At the r2SCAN meta-GGA level, the (110) surface of Eu5Pb3 (space group I4/mcm) (ending in half a plane of Eu2Pb2 over 2 Eu) shows a moment within spheres of topmost atoms (Eu) of 7.01 μB.

At the r2SCAN+rVV10 level, the (31-1) facet of C₆H₈MnO₄ (space group C2/c) (terminated by H (out of HCO) over O (out of H₂O), H, H (out of HC), C (out of HC), 2 H (out of H₂O), C, H, CO (out of HCO) and MnHC₂) shows a moment within spheres of topmost atoms (Mn) of 4.09 μB.

According to r2SCAN+rVV10, the (11-1) facet of copper(II) hydroxyfluoride (space group P2₁/c) (terminated by F over Cu) has a moment within spheres of topmost atoms (Cu) of 0.69 μB.

According to r2SCAN meta-GGA, the (100) facet of RuMgLaBaO₆ (space group I-4) (terminated by 2 O over BaLaMgRuO₂) has a moment within spheres of topmost atoms (Ru) of 1.35 μB.

According to r2SCAN+rVV10, the (110) surface of Tb4Bi3 (space group I-43d) (ending in half a plane of Tb over Bi) (remark: 4f moments left out) has a moment within spheres of topmost atoms (Tb) of 0.33 μB.

According to r2SCAN meta-GGA, the (20-1) surface of Li2CuO2 (space group C2/m) (ending in Li over O) has a moment within spheres of topmost atoms (Cu) of 0.64 μB.

According to r2SCAN+U, the (11-1) facet of fergusonite cerium orthoniobate (terminated by O over Nb) has a moment within spheres of topmost atoms (Ce) of 0.94 μB.

According to r2SCAN+U, the (001) facet of CrBaF₄ (space group I4/mcm) (terminated by half a layer of Cr over 2 F) has a moment within spheres of topmost atoms (Cr) of 2.96 μB.